{"compound": "Sr₂CuPd₃P₄", "space_group": "P4̄m2, tetragonal", "system": "+1.5% (001) biaxial strain", "method": "MS1", "remark": "doubtful", "DOS near E_F (about ±0.2 eV) [states/eV per atom]": 0.389}
{"compound": "UCuAs₂", "space_group": "P4/nmm, tetragonal", "system": "+1% (001) biaxial strain", "method": "r²SCAN", "DOS near E_F (about ±0.2 eV) [states/eV per atom]": 0.684, "spin polarisation in the vicinity of the Fermi level [%]": 79.32, "total energy per atom referenced to zero strain [meV atom⁻¹]": 2.164, "mean in-plane stress σ_∥ (positive = tensile) [GPa]": 1.751}
{"compound": "Mn₂Pd₄InSb", "space_group": "R3̄m, rhombohedral", "method": "r²SCAN", "DOS near E_F (about ±0.2 eV) [states/eV per atom]": 0.372, "spin polarisation in the vicinity of the Fermi level [%]": -14.75, "maximum site-projected spin moment [μ_B]": 4.318}
{"compound": "γ-iron", "system": "-1.5% strain along [110], no Poisson relaxation", "method": "r2SCAN+SOC", "DOS near E_F (about ±0.2 eV) [states/eV per atom]": 0.826, "maximum site-projected spin moment [μ_B]": 2.846, "maximum absolute site-resolved orbital moment m_orb [μ_B]": 0.045, "measured": "unstrained Fe (fcc, Fm-3m): ordered moment = 0.7 μB (for Fe, metastable fcc phase)"}
{"compound": "CuAl2-type iron digermanide", "method": "HISS", "DOS near E_F (about ±0.2 eV) [states/eV per atom]": 0.238, "spin polarisation in the vicinity of the Fermi level [%]": 27.71, "maximum site-projected spin moment [μ_B]": 2.685, "measured": "ordered moment = 1 μB (for Fe, 4.2 K, approximate)"}
{"compound": "TiPt₂Se₃Te₃", "space_group": "P3m1, trigonal", "method": "r2SCAN+D3(BJ)", "DOS near E_F (about ±0.2 eV) [states/eV per atom]": 0.261, "G_Hill [GPa]": 28.14, "isotropic Young's modulus in the Voigt–Reuss–Hill (VRH) scheme [GPa]": 69.61, "C11 [GPa]": 139.1, "C12 [GPa]": 42.06, "C13 [GPa]": 25.74}
{"compound": "La₃LuCo₄Sn₂", "space_group": "Amm2, orthorhombic", "method": "SOGGA", "DOS near E_F (about ±0.2 eV) [states/eV per atom]": 0.903, "spin polarisation in the vicinity of the Fermi level [%]": -10.52, "maximum site-projected spin moment [μ_B]": 0.554}
{"compound": "Ti₂PtNi", "space_group": "P2₁/m, monoclinic", "method": "mBEEF", "DOS near E_F (about ±0.2 eV) [states/eV per atom]": 0.886}